an O vacancy with added NH near the interface of amorphous HfO2 on amorphous In2O3, 5.4 Å into the amorphous HfO2 from interface 1
functional: HISS
remark: one site in one model; shallow levels aren't counted; the passivant doesn't stay bonded at the defect; a nearby site is lower; a lower state of another sort isn't counted; includes a wider rearrangement of the stack
energetically favored charge state with the Fermi level at the top of the valence band of amorphous In₂O₃: 4 e
equilibrium defect charge in the n-type limit, E_F = E_C of amorphous In₂O₃: 0.00 e